Relaxed structures from a DFT study of interstitial H near the interface of pseudomorphic Al0.5Ga0.5N on GaN(0001)

They can include metastable forms and reference structures, such as a clean host or a free molecule. Learned potentials proposed many of the starting structures, and made any amorphous part.

A periodic cell (Al40Ga120HN160, net moment 1 μB), relaxed in r2SCAN:
321
Lattice="12.7344 0 0 0 11.0283 0 0 0 25.6158" pbc="T T T"
N 0 1.841 0.723
N 3.18 1.839 0.678
N 6.367 1.841 0.724
N 9.547 1.839 0.678
N 1.588 4.596 0.678
N 4.775 4.598 0.724
N 7.955 4.596 0.678
N 11.142 4.598 0.724
N 3.184 7.355 0.723
N 6.364 7.353 0.678
N 9.551 7.355 0.724
N 12.731 7.353 0.678
N 1.592 10.112 0.723
N 4.772 10.11 0.678
N 7.959 10.112 0.724
N 11.139 10.11 0.678
Ga 1.595 0.924 1.346
Ga 4.768 0.918 1.334
Ga 7.962 0.924 1.346
Ga 11.135 0.918 1.334
Ga 0.003 3.681 1.346
Ga 3.176 3.675 1.333
Ga 6.371 3.681 1.346
Ga 9.543 3.675 1.334
Ga 1.585 6.432 1.334
Ga 4.779 6.438 1.346
Ga 7.952 6.432 1.334
Ga 11.146 6.438 1.346
Ga 3.187 9.195 1.345
Ga 6.36 9.189 1.334
Ga 9.554 9.195 1.346
Ga 12.727 9.189 1.333
N 1.591 0.922 3.3
N 4.772 0.919 3.292
N 7.959 0.921 3.3
N 11.138 0.919 3.292
N -0.001 3.679 3.3
N 3.18 3.677 3.292
N 6.367 3.679 3.3
N 9.546 3.677 3.292
N 1.588 6.434 3.292
N 4.776 6.436 3.3
N 7.955 6.434 3.293
N 11.142 6.436 3.3
N 3.184 9.193 3.299
N 6.364 9.191 3.293
N 9.55 9.193 3.3
N 12.73 9.191 3.292
Ga 3.183 1.84 3.93
Ga 6.365 1.84 3.928
Ga 9.549 1.841 3.931
Ga 12.731 1.839 3.927
Ga 1.591 4.598 3.93
Ga 4.773 4.597 3.928
Ga 7.958 4.597 3.932
Ga 11.139 4.597 3.928
Ga 3.181 7.354 3.928
Ga 6.366 7.354 3.932
Ga 9.548 7.353 3.929
Ga 12.733 7.355 3.931
Ga 1.589 10.11 3.927
Ga 4.774 10.111 3.931
Ga 7.956 10.11 3.929
Ga 11.141 10.111 3.931
N 3.183 1.839 5.886
N 6.366 1.84 5.885
N 9.548 1.84 5.887
N 12.731 1.839 5.884
N 1.59 4.598 5.886
N 4.774 4.597 5.885
N 7.957 4.597 5.889
N 11.139 4.597 5.885
N 3.182 7.354 5.885
N 6.365 7.354 5.889
N 9.548 7.353 5.887
N 12.731 7.355 5.887
N 1.589 10.11 5.885
N 4.774 10.11 5.887
N 7.957 10.111 5.887
N 11.14 10.11 5.887
Ga 1.589 0.92 6.517
Ga 4.776 0.92 6.517
Ga 7.956 0.92 6.521
Ga 11.138 0.92 6.517
Ga 3.182 3.678 6.517
Ga 6.364 3.678 6.521
Ga 9.549 3.678 6.522
Ga 12.731 3.678 6.517
Ga 1.59 6.438 6.517
Ga 4.773 6.435 6.521
Ga 7.957 6.435 6.522
Ga 11.14 6.435 6.522
Ga 3.181 9.192 6.521
Ga 6.365 9.191 6.522
Ga 9.548 9.191 6.521
Ga 12.732 9.193 6.521
N 1.589 0.92 8.474
N 4.778 0.918 8.471
N 7.956 0.919 8.48
N 11.135 0.918 8.471
N 3.182 3.678 8.472
N 6.364 3.677 8.48
N 9.549 3.678 8.478
N 12.731 3.678 8.474
N 1.589 6.441 8.471
N 4.772 6.434 8.481
N 7.957 6.434 8.479
N 11.14 6.434 8.481
N 3.181 9.193 8.48
N 6.365 9.19 8.478
N 9.547 9.19 8.48
N 12.732 9.194 8.478
Ga 3.186 1.838 9.098
Ga 6.364 1.838 9.113
Ga 9.549 1.84 9.111
Ga 12.727 1.837 9.1
Ga 1.59 4.603 9.098
Ga 4.77 4.595 9.114
Ga 7.957 4.596 9.113
Ga 11.14 4.595 9.115
Ga 3.18 7.355 9.114
Ga 6.366 7.353 9.112
Ga 9.547 7.352 9.115
Ga 12.733 7.356 9.111
Ga 1.588 10.112 9.114
Ga 4.775 10.111 9.111
Ga 7.955 10.109 9.114
Ga 11.14 10.111 9.111
N 3.205 1.828 11.045
N 1.591 4.624 11.045
N 6.366 1.838 11.073
N 9.546 1.841 11.067
N 12.707 1.826 11.051
N 4.768 4.594 11.075
N 7.959 4.597 11.069
N 11.14 4.594 11.075
N 9.545 7.35 11.074
N 3.181 7.357 11.073
N 6.367 7.352 11.069
N 12.732 7.36 11.068
N 1.587 10.113 11.075
N 4.779 10.109 11.068
N 7.954 10.108 11.074
N 11.138 10.109 11.068
Ga 1.591 0.931 11.697
Ga 4.779 0.915 11.709
Ga 7.958 0.92 11.701
Ga 11.13 0.915 11.709
Ga 0.007 3.674 11.697
Ga 3.171 3.672 11.706
Ga 6.365 3.678 11.701
Ga 9.547 3.676 11.711
Ga 1.587 6.444 11.709
Ga 4.773 6.435 11.701
Ga 7.954 6.432 11.712
Ga 11.142 6.435 11.701
Ga 3.183 9.196 11.702
Ga 6.364 9.188 11.712
Ga 9.548 9.19 11.701
Ga 12.729 9.194 11.712
H 1.592 2.761 12.55
N 1.621 0.918 13.675
N 4.743 0.902 13.678
N 7.988 0.939 13.656
N 11.107 0.902 13.678
N 0.011 3.706 13.675
N 3.169 3.671 13.7
N 6.4 3.696 13.655
N 9.514 3.659 13.679
N 1.558 6.417 13.679
N 7.926 6.417 13.68
N 4.808 6.456 13.656
N 11.168 6.456 13.656
N 3.215 9.207 13.656
N 6.335 9.175 13.679
N 9.579 9.211 13.655
N 12.698 9.17 13.68
Al 3.187 1.837 14.27
Ga 6.367 1.841 14.274
Al 9.548 1.84 14.261
Ga 12.727 1.836 14.282
Al 1.59 4.602 14.27
Ga 4.79 4.606 14.281
Al 7.957 4.597 14.262
Ga 11.126 4.605 14.281
Ga 3.185 7.352 14.274
Al 6.367 7.357 14.262
Ga 9.548 7.357 14.274
Al 12.73 7.352 14.262
Ga 1.59 10.094 14.281
Al 4.774 10.11 14.261
Ga 7.958 10.113 14.273
Al 11.14 10.11 14.261
N 3.15 1.82 16.163
N 9.516 1.821 16.157
N 0.026 1.856 16.238
N 6.395 1.857 16.233
N 1.557 4.579 16.163
N 4.807 4.616 16.239
N 7.924 4.578 16.158
N 11.166 4.616 16.239
N 6.333 7.336 16.157
N 12.698 7.334 16.158
N 3.212 7.37 16.233
N 9.578 7.372 16.233
N 1.619 10.123 16.239
N 4.74 10.092 16.157
N 7.987 10.129 16.232
N 11.107 10.092 16.157
Al 1.594 0.921 16.799
Ga 4.767 0.915 16.805
Al 7.961 0.923 16.798
Ga 11.131 0.915 16.805
Al 0 3.681 16.799
Ga 3.176 3.674 16.803
Al 6.372 3.68 16.801
Ga 9.539 3.673 16.805
Ga 1.582 6.432 16.805
Al 4.779 6.439 16.801
Ga 7.949 6.431 16.803
Al 11.143 6.439 16.801
Al 3.187 9.193 16.8
Ga 6.358 9.188 16.803
Al 9.552 9.195 16.798
Ga 12.722 9.185 16.805
N 1.625 0.941 18.693
N 7.992 0.941 18.692
N 0.033 3.698 18.693
N 6.401 3.698 18.694
N 4.809 6.456 18.694
N 11.175 6.456 18.694
N 3.217 9.212 18.694
N 9.584 9.213 18.692
N 4.742 0.902 18.763
N 11.108 0.902 18.763
N 3.15 3.659 18.763
N 9.516 3.659 18.764
N 1.558 6.417 18.764
N 7.925 6.416 18.762
N 6.333 9.174 18.762
N 12.7 9.173 18.764
Ga 0.005 1.844 19.332
Al 3.177 1.837 19.331
Ga 6.373 1.844 19.334
Al 9.544 1.837 19.332
Al 1.585 4.594 19.331
Ga 4.782 4.601 19.333
Al 7.953 4.595 19.333
Ga 11.148 4.601 19.333
Ga 3.189 7.358 19.334
Al 6.361 7.352 19.332
Ga 9.556 7.359 19.333
Al 12.728 7.351 19.333
Ga 1.597 10.115 19.333
Al 4.77 10.108 19.332
Ga 7.965 10.116 19.332
Al 11.136 10.108 19.332
N 3.146 1.819 21.223
N 9.513 1.819 21.224
N 1.554 4.576 21.223
N 7.922 4.577 21.224
N 6.33 7.334 21.224
N 12.697 7.333 21.224
N 4.738 10.09 21.224
N 11.105 10.09 21.224
N 0.029 1.858 21.293
N 6.397 1.858 21.294
N 4.805 4.615 21.294
N 11.172 4.615 21.294
N 3.213 7.372 21.294
N 9.58 7.372 21.294
N 1.621 10.129 21.294
N 7.989 10.129 21.293
Al 1.594 0.923 21.863
Ga 4.765 0.916 21.863
Al 7.962 0.923 21.864
Ga 11.132 0.916 21.863
Al 0.003 3.681 21.863
Ga 3.173 3.673 21.862
Al 6.37 3.681 21.864
Ga 9.54 3.673 21.863
Ga 1.581 6.43 21.863
Al 4.778 6.438 21.864
Ga 7.948 6.43 21.863
Al 11.145 6.438 21.864
Al 3.186 9.195 21.864
Ga 6.357 9.187 21.863
Al 9.553 9.195 21.864
Ga 12.724 9.187 21.863
N 1.626 0.942 23.758
N 4.739 0.901 23.821
N 7.993 0.942 23.758
N 11.106 0.901 23.821
N 0.034 3.699 23.758
N 3.147 3.658 23.821
N 6.401 3.699 23.758
N 9.515 3.658 23.821
N 1.556 6.415 23.821
N 7.923 6.415 23.821
N 4.81 6.456 23.758
N 11.177 6.456 23.758
N 3.218 9.213 23.758
N 6.331 9.172 23.821
N 9.585 9.213 23.758
N 12.698 9.172 23.821
Ga 0.003 1.843 24.388
Al 3.179 1.838 24.396
Ga 6.37 1.843 24.388
Al 9.546 1.838 24.396
Al 1.587 4.595 24.396
Ga 4.779 4.6 24.388
Al 7.954 4.595 24.396
Ga 11.146 4.6 24.388
Ga 3.187 7.357 24.388
Al 6.363 7.352 24.396
Ga 9.554 7.357 24.388
Al 12.73 7.352 24.396
Ga 1.595 10.114 24.388
Al 4.771 10.109 24.396
Ga 7.962 10.114 24.388
Al 11.138 10.109 24.396

A periodic cell (Al40Ga120HN160, net moment 1 μB), relaxed in r2SCAN:
321
Lattice="12.7344 0 0 0 11.0283 0 0 0 25.6158" pbc="T T T"
N -0.001 1.841 0.726
N 3.179 1.84 0.68
N 6.366 1.841 0.726
N 9.547 1.838 0.676
N 1.588 4.595 0.68
N 4.774 4.597 0.726
N 7.954 4.596 0.678
N 11.142 4.598 0.724
N 3.183 7.353 0.726
N 6.363 7.353 0.678
N 9.55 7.356 0.722
N 12.73 7.353 0.678
N 1.59 10.113 0.724
N 4.772 10.111 0.678
N 7.959 10.111 0.722
N 11.137 10.109 0.676
Ga 1.595 0.924 1.347
Ga 4.767 0.918 1.334
Ga 7.963 0.923 1.343
Ga 11.133 0.917 1.331
Ga 0.003 3.682 1.347
Ga 3.176 3.675 1.336
Ga 6.37 3.682 1.347
Ga 9.543 3.674 1.331
Ga 1.583 6.431 1.334
Ga 4.779 6.437 1.347
Ga 7.952 6.432 1.331
Ga 11.144 6.438 1.343
Ga 3.186 9.195 1.341
Ga 6.361 9.189 1.331
Ga 9.554 9.195 1.345
Ga 12.725 9.189 1.331
N 1.593 0.922 3.301
N 4.769 0.92 3.294
N 7.961 0.92 3.295
N 11.136 0.918 3.287
N 0 3.68 3.301
N 3.179 3.677 3.297
N 6.366 3.68 3.301
N 9.547 3.675 3.287
N 1.586 6.432 3.294
N 4.776 6.434 3.301
N 7.957 6.435 3.287
N 11.14 6.437 3.295
N 3.183 9.194 3.292
N 6.365 9.191 3.287
N 9.55 9.193 3.297
N 12.728 9.191 3.287
Ga 3.182 1.841 3.933
Ga 6.368 1.837 3.917
Ga 9.549 1.84 3.928
Ga 12.727 1.837 3.917
Ga 1.591 4.597 3.933
Ga 4.772 4.596 3.929
Ga 7.961 4.6 3.923
Ga 11.136 4.598 3.92
Ga 3.18 7.356 3.916
Ga 6.37 7.356 3.923
Ga 9.548 7.354 3.926
Ga 12.728 7.356 3.924
Ga 1.588 10.107 3.919
Ga 4.775 10.108 3.923
Ga 7.957 10.11 3.925
Ga 11.14 10.111 3.929
N 3.181 1.841 5.902
N 6.371 1.836 5.873
N 9.549 1.841 5.885
N 12.724 1.836 5.873
N 1.591 4.596 5.902
N 4.771 4.596 5.9
N 7.962 4.6 5.878
N 11.134 4.6 5.877
N 3.18 7.36 5.873
N 6.372 7.357 5.878
N 9.548 7.354 5.884
N 12.725 7.357 5.879
N 1.587 10.104 5.877
N 4.775 10.104 5.878
N 7.958 10.111 5.883
N 11.138 10.111 5.885
Ga 1.574 0.911 6.496
Ga 4.788 0.911 6.496
Ga 7.961 0.918 6.517
Ga 11.136 0.918 6.518
Ga 3.181 3.678 6.525
Ga 6.38 3.671 6.495
Ga 9.549 3.678 6.516
Ga 12.715 3.671 6.496
Ga 7.959 6.436 6.517
Ga 11.137 6.435 6.517
Ga 1.587 6.452 6.496
Ga 4.775 6.452 6.495
Ga 3.18 9.195 6.515
Ga 6.37 9.192 6.516
Ga 9.548 9.191 6.52
Ga 12.727 9.192 6.516
N 1.565 0.901 8.455
N 4.798 0.901 8.452
N 7.96 0.919 8.479
N 11.137 0.92 8.477
N 6.393 3.666 8.454
N 9.549 3.675 8.475
N 12.704 3.666 8.455
N 7.958 6.433 8.477
N 11.139 6.433 8.48
N 1.584 6.466 8.453
N 4.779 6.467 8.454
N 3.181 9.196 8.478
N 6.373 9.193 8.475
N 9.548 9.191 8.481
N 12.725 9.193 8.475
N 3.182 3.678 8.559
Ga 3.182 1.747 9.022
Ga 1.51 4.644 9.022
Ga 4.853 4.643 9.022
Ga 6.372 1.834 9.109
Ga 9.55 1.84 9.113
Ga 12.723 1.834 9.11
Ga 7.972 4.598 9.112
Ga 11.126 4.597 9.115
Ga 3.18 7.361 9.108
Ga 6.379 7.365 9.112
Ga 9.547 7.355 9.116
Ga 12.72 7.365 9.113
Ga 1.58 10.097 9.114
Ga 4.783 10.098 9.112
Ga 7.96 10.112 9.116
Ga 11.137 10.113 9.113
N 3.183 1.794 11.012
Ga 3.181 3.678 10.993
N 1.55 4.622 11.013
N 4.812 4.62 11.014
N 6.359 1.839 11.073
N 9.55 1.841 11.072
N 12.731 1.84 11.074
N 7.958 4.596 11.072
N 11.138 4.594 11.078
N -0.001 7.355 11.072
N 3.177 7.35 11.072
N 6.366 7.355 11.071
N 9.545 7.352 11.078
N 1.585 10.11 11.077
N 4.775 10.112 11.072
N 7.954 10.11 11.077
N 11.141 10.113 11.072
Ga 1.582 0.919 11.707
Ga 4.778 0.917 11.716
Ga 7.96 0.92 11.705
Ga 11.135 0.918 11.716
Ga 6.372 3.672 11.704
Ga 9.546 3.675 11.716
Ga 12.727 3.673 11.707
Ga 1.588 6.442 11.717
Ga 4.772 6.445 11.704
Ga 7.955 6.433 11.716
Ga 11.139 6.435 11.706
Ga 3.182 9.195 11.705
Ga 6.365 9.191 11.716
Ga 9.549 9.192 11.705
Ga 12.726 9.191 11.716
H 3.183 3.678 12.91
N 1.627 0.941 13.663
N 4.737 0.903 13.687
N 7.986 0.941 13.661
N 11.112 0.905 13.686
N 0.035 3.699 13.663
N 6.393 3.697 13.66
N 9.517 3.658 13.686
N 1.557 6.412 13.687
N 4.805 6.449 13.66
N 7.925 6.416 13.686
N 11.172 6.452 13.662
N 3.213 9.206 13.662
N 6.334 9.174 13.686
N 9.58 9.211 13.661
N 12.7 9.175 13.686
N 3.152 3.66 13.922
Ga -0.001 1.84 14.286
Al 3.182 1.781 14.331
Ga 6.367 1.839 14.286
Al 9.548 1.839 14.268
Al 1.539 4.626 14.331
Ga 4.83 4.629 14.341
Al 7.962 4.597 14.268
Ga 11.135 4.599 14.281
Ga 3.182 7.354 14.286
Al 6.369 7.358 14.268
Ga 9.549 7.356 14.279
Al 12.726 7.358 14.269
Ga 1.588 10.105 14.282
Al 4.775 10.104 14.269
Ga 7.959 10.113 14.279
Al 11.139 10.112 14.268
N 3.147 1.808 16.204
N 9.514 1.82 16.163
N 0.028 1.857 16.245
N 6.392 1.857 16.244
N 1.545 4.583 16.204
N 7.921 4.575 16.164
N 11.168 4.612 16.241
N 6.329 7.334 16.164
N 12.698 7.334 16.164
N 3.21 7.369 16.244
N 9.577 7.37 16.239
N 1.617 10.127 16.241
N 4.739 10.091 16.164
N 7.985 10.128 16.239
N 11.106 10.092 16.163
N 4.811 4.619 16.277
Al 1.585 0.916 16.825
Ga 4.773 0.908 16.829
Al 7.962 0.922 16.806
Ga 11.129 0.914 16.811
Ga 3.171 3.672 16.833
Al 6.377 3.677 16.824
Ga 9.539 3.672 16.811
Al 12.726 3.677 16.825
Ga 1.577 6.441 16.829
Al 4.779 6.446 16.824
Ga 7.948 6.429 16.81
Al 11.143 6.437 16.806
Al 3.185 9.195 16.809
Ga 6.358 9.186 16.811
Al 9.552 9.194 16.804
Ga 12.72 9.187 16.811
N 1.62 0.938 18.711
N 7.991 0.94 18.698
N 0.028 3.695 18.711
N 6.402 3.695 18.71
N 4.807 6.458 18.71
N 11.175 6.454 18.698
N 3.215 9.213 18.701
N 9.582 9.211 18.697
N 4.743 0.899 18.78
N 11.106 0.901 18.769
N 3.148 3.659 18.782
N 9.515 3.659 18.769
N 1.556 6.419 18.78
N 7.923 6.415 18.768
N 6.332 9.172 18.769
N 12.698 9.172 18.769
Ga 0 1.841 19.348
Al 3.175 1.834 19.346
Ga 6.375 1.841 19.348
Al 9.543 1.836 19.339
Al 1.582 4.594 19.345
Ga 4.782 4.602 19.347
Al 7.953 4.594 19.343
Ga 11.144 4.602 19.344
Ga 3.188 7.361 19.348
Al 6.362 7.352 19.343
Ga 9.555 7.358 19.338
Al 12.724 7.352 19.343
Ga 1.595 10.112 19.345
Al 4.769 10.105 19.344
Ga 7.964 10.115 19.339
Al 11.134 10.107 19.338
N 3.145 1.818 21.233
N 9.512 1.819 21.228
N 1.553 4.576 21.233
N 7.921 4.576 21.231
N 6.33 7.333 21.231
N 12.694 7.333 21.231
N 4.737 10.088 21.232
N 11.104 10.09 21.227
N 0.027 1.857 21.304
N 6.396 1.857 21.303
N 4.804 4.615 21.303
N 11.17 4.615 21.301
N 3.212 7.372 21.304
N 9.579 7.372 21.297
N 1.62 10.127 21.302
N 7.987 10.129 21.297
Al 1.593 0.922 21.872
Ga 4.764 0.914 21.871
Al 7.961 0.922 21.87
Ga 11.129 0.914 21.869
Al 0.001 3.68 21.871
Ga 3.171 3.672 21.871
Al 6.37 3.68 21.871
Ga 9.539 3.672 21.869
Ga 1.579 6.43 21.871
Al 4.778 6.438 21.872
Ga 7.948 6.43 21.869
Al 11.143 6.438 21.87
Al 3.185 9.194 21.873
Ga 6.356 9.186 21.869
Al 9.552 9.194 21.867
Ga 12.721 9.186 21.869
N 1.625 0.942 23.763
N 4.738 0.901 23.826
N 7.992 0.941 23.761
N 11.105 0.9 23.824
N 0.033 3.699 23.763
N 3.147 3.658 23.826
N 6.4 3.698 23.763
N 9.514 3.658 23.824
N 1.555 6.415 23.826
N 7.922 6.415 23.824
N 4.809 6.455 23.763
N 11.176 6.456 23.761
N 3.217 9.213 23.764
N 6.33 9.172 23.824
N 9.584 9.213 23.758
N 12.697 9.172 23.824
Ga 0.002 1.843 24.392
Al 3.178 1.838 24.4
Ga 6.37 1.842 24.392
Al 9.545 1.838 24.398
Al 1.586 4.595 24.4
Ga 4.778 4.599 24.392
Al 7.953 4.595 24.399
Ga 11.145 4.6 24.391
Ga 3.186 7.356 24.392
Al 6.362 7.352 24.399
Ga 9.553 7.357 24.39
Al 12.729 7.352 24.399
Ga 1.593 10.114 24.391
Al 4.771 10.109 24.399
Ga 7.962 10.113 24.39
Al 11.136 10.109 24.398

A periodic cell (Al40Ga120HN160, charge +1), relaxed in HSE06:
321
Lattice="12.7344 0 0 0 11.0283 0 0 0 25.6158" pbc="T T T"
N 0.004 1.839 0.733
N 3.184 1.837 0.686
N 6.373 1.839 0.73
N 9.553 1.837 0.689
N 1.592 4.594 0.686
N 4.78 4.597 0.727
N 7.961 4.594 0.686
N 11.148 4.595 0.733
N 0.002 7.353 0.686
N 3.189 7.353 0.728
N 6.367 7.351 0.683
N 9.555 7.355 0.731
N 1.597 10.111 0.733
N 4.777 10.108 0.683
N 7.964 10.111 0.733
N 11.144 10.11 0.689
Ga 1.6 0.923 1.348
Ga 4.774 0.916 1.33
Ga 7.967 0.923 1.348
Ga 11.141 0.917 1.337
Ga 0.009 3.679 1.348
Ga 3.183 3.674 1.33
Ga 6.374 3.68 1.344
Ga 9.548 3.673 1.334
Ga 1.591 6.431 1.33
Ga 4.783 6.436 1.345
Ga 7.956 6.431 1.33
Ga 11.15 6.437 1.342
Ga 3.193 9.193 1.344
Ga 6.364 9.187 1.33
Ga 9.559 9.194 1.348
Ga 12.732 9.188 1.334
N 1.596 0.922 3.309
N 4.777 0.917 3.292
N 7.965 0.922 3.309
N 11.144 0.919 3.306
N 0.006 3.676 3.309
N 3.187 3.676 3.292
N 6.37 3.679 3.301
N 9.55 3.673 3.301
N 1.595 6.433 3.293
N 4.78 6.435 3.303
N 7.958 6.433 3.293
N 11.147 6.435 3.299
N -0.001 9.19 3.301
N 3.191 9.191 3.301
N 6.366 9.188 3.293
N 9.558 9.192 3.309
Ga 0.002 1.837 3.93
Ga 3.192 1.842 3.923
Ga 6.366 1.841 3.919
Ga 9.555 1.839 3.934
Ga 1.601 4.598 3.923
Ga 4.778 4.596 3.925
Ga 7.958 4.598 3.923
Ga 11.145 4.598 3.917
Ga 0.005 7.349 3.922
Ga 9.552 7.348 3.919
Ga 3.187 7.352 3.924
Ga 6.37 7.353 3.928
Ga 1.598 10.107 3.917
Ga 4.78 10.11 3.927
Ga 7.957 10.107 3.917
Ga 11.147 10.111 3.934
N 0.001 1.837 5.91
N 3.193 1.842 5.883
N 6.365 1.842 5.881
N 9.556 1.837 5.912
N 1.603 4.599 5.883
N 4.778 4.596 5.889
N 7.956 4.598 5.883
N 11.145 4.602 5.879
N 0.005 7.346 5.883
N 9.552 7.346 5.882
N 3.189 7.353 5.887
N 6.369 7.353 5.889
N 1.602 10.106 5.879
N 4.779 10.111 5.889
N 7.955 10.106 5.879
N 11.146 10.112 5.912
Ga 1.612 0.912 6.494
Ga 4.779 0.919 6.515
Ga 7.944 0.912 6.495
Ga 11.146 0.92 6.526
Ga 0.006 3.695 6.494
Ga 3.19 3.678 6.517
Ga 6.367 3.677 6.517
Ga 9.551 3.695 6.495
Ga 1.601 6.434 6.515
Ga 4.778 6.433 6.519
Ga 7.957 6.434 6.515
Ga 11.145 6.437 6.514
Ga 0.019 9.18 6.495
Ga 3.192 9.188 6.517
Ga 6.365 9.188 6.517
Ga 9.538 9.18 6.495
N 1.624 0.908 8.457
N 4.779 0.917 8.477
N 7.934 0.908 8.458
N 0.009 3.709 8.457
N 3.188 3.675 8.479
N 6.369 3.675 8.482
N 9.548 3.708 8.456
N 1.603 6.436 8.477
N 4.778 6.433 8.483
N 7.954 6.435 8.477
N 11.145 6.438 8.481
N 0.027 9.171 8.455
N 3.19 9.19 8.481
N 6.367 9.19 8.479
N 9.529 9.171 8.458
N 11.146 0.92 8.576
Ga 0.089 1.889 9.02
Ga 9.469 1.889 9.021
Ga 11.146 10.011 9.021
Ga 3.204 1.841 9.112
Ga 6.354 1.839 9.116
Ga 1.61 4.609 9.112
Ga 4.777 4.597 9.116
Ga 7.949 4.608 9.113
Ga 11.144 4.603 9.109
Ga 0.014 7.339 9.112
Ga 9.543 7.338 9.114
Ga 3.191 7.354 9.116
Ga 6.366 7.355 9.113
Ga 1.603 10.104 9.109
Ga 4.78 10.11 9.113
Ga 7.952 10.104 9.11
Ga 11.148 0.921 10.957
N 0.04 1.86 11.013
N 9.521 1.861 11.012
N 11.148 10.07 11.012
N 3.188 1.838 11.071
N 6.37 1.836 11.077
N 1.596 4.597 11.071
N 4.776 4.594 11.077
N 7.966 4.596 11.072
N 11.143 4.591 11.072
N 0.005 7.355 11.071
N 3.184 7.352 11.077
N 6.373 7.355 11.072
N 9.551 7.353 11.077
N 1.589 10.11 11.072
N 4.781 10.112 11.072
N 7.963 10.11 11.073
Ga 1.603 0.914 11.705
Ga 4.777 0.917 11.718
Ga 7.959 0.914 11.709
Ga 0.004 3.687 11.705
Ga 3.186 3.676 11.718
Ga 6.37 3.678 11.707
Ga 9.553 3.683 11.719
Ga 1.595 6.433 11.718
Ga 4.78 6.435 11.707
Ga 7.957 6.433 11.718
Ga 11.147 6.436 11.706
Ga 0.009 9.187 11.719
Ga 3.191 9.191 11.706
Ga 6.366 9.188 11.718
Ga 9.548 9.19 11.708
H 11.133 0.909 12.909
N 1.62 0.939 13.658
N 4.748 0.901 13.683
N 7.998 0.94 13.661
N 0.033 3.689 13.658
N 3.155 3.658 13.684
N 6.4 3.694 13.661
N 9.522 3.653 13.685
N 1.564 6.416 13.683
N 7.931 6.417 13.683
N 11.176 6.447 13.66
N 4.809 6.453 13.66
N 3.214 9.211 13.66
N 6.343 9.176 13.684
N 9.59 9.21 13.661
N 12.701 9.174 13.684
N 11.115 0.901 13.915
Al 3.19 1.838 14.271
Ga 6.366 1.841 14.286
Ga 0.058 1.87 14.344
Al 9.502 1.867 14.335
Al 1.597 4.598 14.271
Ga 4.78 4.599 14.284
Al 7.955 4.599 14.272
Ga 11.148 4.596 14.291
Al 0.004 7.345 14.272
Ga 9.553 7.347 14.287
Ga 3.19 7.355 14.284
Al 6.367 7.353 14.271
Al 11.144 10.05 14.336
Ga 1.598 10.11 14.291
Al 4.777 10.108 14.271
Ga 7.964 10.111 14.291
N 3.152 1.818 16.164
N 9.511 1.825 16.206
N 6.398 1.853 16.241
N 1.56 4.575 16.164
N 4.806 4.611 16.239
N 7.929 4.576 16.165
N 11.174 4.611 16.244
N 6.337 7.334 16.164
N 12.705 7.333 16.165
N 3.214 7.369 16.239
N 9.581 7.369 16.241
N 1.621 10.127 16.244
N 4.745 10.09 16.164
N 7.992 10.127 16.245
N 11.112 10.078 16.206
N 0.039 1.86 16.276
Al 1.607 0.92 16.828
Ga 4.767 0.913 16.815
Al 7.957 0.919 16.829
Ga 11.135 0.913 16.838
Al 0.01 3.688 16.828
Ga 3.177 3.67 16.815
Al 6.374 3.679 16.81
Ga 9.541 3.682 16.834
Ga 1.587 6.427 16.815
Al 4.783 6.436 16.808
Ga 7.949 6.428 16.816
Al 11.15 6.438 16.813
Ga 0.002 9.177 16.834
Al 3.193 9.193 16.81
Ga 6.358 9.184 16.816
Al 9.551 9.187 16.83
N 1.631 0.937 18.713
N 7.992 0.937 18.714
N 0.036 3.699 18.714
N 6.404 3.695 18.702
N 4.812 6.453 18.7
N 11.179 6.454 18.704
N 3.22 9.21 18.701
N 9.583 9.208 18.715
N 4.745 0.901 18.771
N 11.113 0.901 18.785
N 3.154 3.657 18.77
N 9.521 3.661 18.783
N 1.563 6.415 18.771
N 7.929 6.415 18.771
N 6.337 9.172 18.771
N 12.708 9.17 18.782
Al 3.182 1.836 19.347
Ga 6.375 1.844 19.349
Al 1.591 4.593 19.347
Ga 4.786 4.6 19.343
Al 7.953 4.593 19.348
Al 6.363 7.349 19.342
Al 12.732 7.346 19.349
Ga 3.195 7.357 19.343
Al 4.772 10.106 19.343
Ga 0.013 1.844 19.352
Al 9.545 1.836 19.351
Ga 11.153 4.603 19.354
Ga 9.56 7.354 19.35
Ga 1.606 10.112 19.353
Ga 7.966 10.112 19.353
Al 11.139 10.103 19.351
N 3.152 1.819 21.236
N 9.518 1.818 21.239
N 1.561 4.575 21.236
N 7.926 4.575 21.236
N 6.335 7.332 21.233
N 12.702 7.331 21.238
N 4.743 10.089 21.233
N 11.11 10.088 21.239
N 0.034 1.856 21.308
N 6.399 1.856 21.305
N 4.808 4.613 21.301
N 11.176 4.614 21.309
N 3.217 7.37 21.302
N 9.584 7.369 21.307
N 1.625 10.127 21.308
N 7.991 10.126 21.308
Al 1.601 0.923 21.876
Ga 4.768 0.913 21.873
Al 7.966 0.922 21.876
Ga 11.135 0.913 21.875
Al 0.009 3.68 21.876
Ga 3.177 3.671 21.873
Al 6.374 3.68 21.874
Ga 9.542 3.671 21.875
Ga 1.586 6.428 21.873
Al 4.783 6.436 21.871
Ga 7.95 6.428 21.874
Al 11.15 6.436 21.878
Al 3.192 9.193 21.874
Ga 6.359 9.184 21.873
Al 9.558 9.193 21.877
Ga 12.727 9.184 21.875
N 1.63 0.94 23.77
N 4.744 0.9 23.83
N 7.997 0.94 23.77
N 11.112 0.9 23.832
N 0.038 3.696 23.77
N 3.153 3.657 23.83
N 6.405 3.697 23.768
N 9.52 3.657 23.832
N 1.561 6.414 23.83
N 7.928 6.414 23.83
N 4.814 6.454 23.765
N 11.181 6.454 23.771
N 3.222 9.211 23.768
N 6.336 9.171 23.83
N 9.589 9.211 23.77
N 12.704 9.171 23.832
Ga 0.008 1.841 24.395
Al 3.183 1.836 24.402
Ga 6.375 1.842 24.393
Al 9.55 1.836 24.404
Al 1.591 4.593 24.402
Ga 4.784 4.599 24.392
Al 7.958 4.593 24.402
Ga 11.151 4.598 24.395
Al 0 7.351 24.403
Ga 3.193 7.355 24.392
Al 6.366 7.35 24.401
Ga 9.558 7.356 24.394
Ga 1.6 10.113 24.395
Al 4.775 10.107 24.401
Ga 7.967 10.113 24.395
Al 11.142 10.108 24.404
